Simulation summary

SevenNet-0 (machine-learned potential) run on Ga2AlZn3Ir6 (space group Cmmm, no. 65) finished: transverse elastic wave velocity in the polycrystal = 1.563 km/s, θD from the mean sound velocity = 218.4 K
MACE-MPA-0 (machine-learned potential) run on PtPdNi2SiGe3 (space group Pm) finished: transverse elastic wave velocity in the polycrystal = 2.375 km/s, θD from the mean sound velocity = 323.2 K
Stillinger-Weber (force field) run on Cd3ZnTeSe3 (space group Cm) finished: transverse elastic wave velocity in the polycrystal = 2.249 km/s, θD from the mean sound velocity = 246.1 K
PET-OMAD-S (machine-learned potential) run on Al2MoNbTi (space group P-1, no. 2) finished: transverse elastic wave velocity in the polycrystal = 3.251 km/s, θD from the mean sound velocity = 430.6 K